DFT results

Crystal & System & Theory & Remark & Ta 4f7/2 BE shift from the substrate signal [eV] & Initial-state term of ΔE$_{B}$(Ta 4f7/2) relative to the substrate line [eV] & Final-state component of the Ta 4f7/2 CLS (referenced to the substrate line) [eV] \\
\hline
bare θ-TaN(0001), ending in Ta & surface Ta atom (bonded to 3 N, and to Cl of the adsorbate; level with the adsorbate-free surface's top heavy atom; one of 2 alike) beside reacted SiMe3Cl (split into C2H6Si (on Ta), CH3 (on Ta) and Cl (on Ta)), θ = 1.12 nm⁻² & r2SCAN ΔSCF on r2SCAN+rVV10 geometries & its lab check passed, but had no case like this; the surface is metastable, as it has a lower form; other products may be lower & -0.80 & -0.29 & -0.51 \\